monoclinic Sr2Ag3Zn2 (space group C2/m) by r²SCAN -> Ag 4d PDOS per atom integrated over occupied states 9.9, centroid of the occupied Ag 4d PDOS (EF = 0) -4.99 eV, Zn 3d PDOS per atom integrated over occupied states 10, centroid of the occupied Zn 3d PDOS (EF = 0) -7.56 eV
rhombohedral Na4Bi3InS8 (space group R-3m) by r²SCAN -> S 3p PDOS per atom integrated over occupied states 4.9, sulfur 3p band centre (filled states only, valence band top at zero) -1.93 eV